With r2SCAN meta-GGA, we obtain for a Ga atom (bonded to 4 O at 1.80 to 1.89 Å) in a-InGaZnO₄ at a low density of 4.75 g/cm³ (defect-free, quenched sample 1) (remark: such values missed their lab check; a learned potential made the glass) a quadrupole coupling C_Q of ⁷¹Ga of 15.8 MHz and a field-gradient asymmetry η of 0.79.

With LAK on r2SCAN geometries, we obtain for a Ga atom (bonded to 4 O; 3.99 Å from the defect) at an O vacancy (charge 0; the missing O was bonded to 2 Ga and 1 Zn; nearest metals Zn at 1.6 Å, Ga at 1.6 Å, Ga at 2.7 Å, Zn at 3.7 Å and Ga at 3.7 Å) in amorphous Ga-Zn oxide (Ga:Zn = 1:1) (remark: such values missed their lab check; a learned potential made the glass) a quadrupole coupling C_Q of ⁷¹Ga of 21.2 MHz.

With r2SCAN meta-GGA, we obtain for a Ga atom (bonded to 5 O; 3.97 Å from the defect) at an O vacancy (charge +2; the missing O was bonded to 3 Ga; nearest metals Ga at 2.1 Å, Ga at 2.1 Å, Ga at 2.3 Å, Ga at 2.7 Å and Ga at 3.1 Å) in Ga₂O₃ in the amorphous phase (remark: such values missed their lab check; a learned potential made the glass) a quadrupole coupling C_Q of ⁷¹Ga of 27.7 MHz and a field-gradient asymmetry η of 0.15.

With r2SCAN meta-GGA, we obtain for a Ga atom (bonded to 4 O; 3.78 Å from the defect) at interstitial H (charge +1; as a hydroxyl; nearest metals Ga at 2.3 Å, Zn at 2.4 Å, Ga at 2.5 Å, Zn at 2.7 Å and Ga at 2.9 Å) in non-crystalline In–Ga–Zn oxide with [In]:[Ga]:[Zn] = 1:2:1 (remark: such values missed their lab check; a learned potential made the glass) a quadrupole coupling C_Q of ⁷¹Ga of 17.7 MHz and a field-gradient asymmetry η of 0.53.

Calculations on a Ga atom (bonded to 4 O at 1.79 to 1.89 Å) in non-crystalline In–Ga–Zn oxide with [In]:[Ga]:[Zn] = 1:4:1 (defect-free, quenched sample 1) with HSE06 on r2SCAN geometries (remark: such values missed their lab check; a learned potential made the glass) yield a quadrupole coupling C_Q of ⁷¹Ga of 16.8 MHz.

With HSE06 on r2SCAN geometries, we obtain for a Ga atom (bonded to 4 O; 3.03 Å from the defect) at an O vacancy (charge +2; the missing O was bonded to 2 In and 2 Zn; nearest metals Zn at 1.7 Å, In at 2.6 Å, Ga at 3.0 Å, Zn at 3.1 Å and Zn at 3.2 Å) in non-crystalline In–Ga–Zn oxide with [In]:[Ga]:[Zn] = 1:1:2 (remark: such values missed their lab check; a learned potential made the glass; includes a lasting rearrangement of the glass) a quadrupole coupling C_Q of ⁷¹Ga of 13.0 MHz.

Calculations on a Ga atom (bonded to 4 O at 1.85 to 1.93 Å) in amorphous oxide of In and Ga in the atomic ratio 1:2 (defect-free, quenched sample 2) with HSE06 on r2SCAN geometries (remark: such values missed their lab check; a learned potential made the glass) yield a quadrupole coupling C_Q of ⁷¹Ga of 15.6 MHz.

With r2SCAN meta-GGA, we obtain for a Ga atom (bonded to 4 O; 2.45 Å from the defect) at interstitial H (charge -1; as H on metal; nearest metals Ga at 1.6 Å, Ga at 2.5 Å, Zn at 2.8 Å, Zn at 2.9 Å and Zn at 3.4 Å) in non-crystalline In–Ga–Zn oxide with [In]:[Ga]:[Zn] = 1:3:2 (remark: such values missed their lab check; a learned potential made the glass; usually not the lowest form at this charge; includes a lasting rearrangement of the glass) a quadrupole coupling C_Q of ⁷¹Ga of 13.6 MHz and a field-gradient asymmetry η of 0.82.

Calculations on a Ga atom (bonded to 4 O; 3.58 Å from the defect) at an O vacancy holding one H (charge +1; as H on metal; the missing O was bonded to 1 In and 2 Ga; nearest metals Ga at 1.7 Å, In at 2.2 Å, Ga at 2.8 Å, In at 3.4 Å and Ga at 3.6 Å) in amorphous In-Ga oxide (In:Ga = 1:1) with LAK on r2SCAN geometries (remark: such values missed their lab check; a learned potential made the glass; includes a lasting rearrangement of the glass) yield a quadrupole coupling C_Q of ⁷¹Ga of -13.9 MHz.

With LAK on r2SCAN geometries, we obtain for a Ga atom (bonded to 4 O; 3.41 Å from the defect) at an O vacancy holding one H (charge -1; as H on metal; the missing O was bonded to 4 Zn; nearest metals Zn at 1.9 Å, Zn at 2.1 Å, Zn at 2.1 Å, Zn at 2.8 Å and Zn at 3.0 Å) in non-crystalline In–Ga–Zn oxide with [In]:[Ga]:[Zn] = 1:1:4 (remark: such values missed their lab check; a learned potential made the glass; it may ionize in a larger cell; metals trap two of the electrons, and in HSE06 such forms are almost never as stable as charge +1) a quadrupole coupling C_Q of ⁷¹Ga of -14.6 MHz.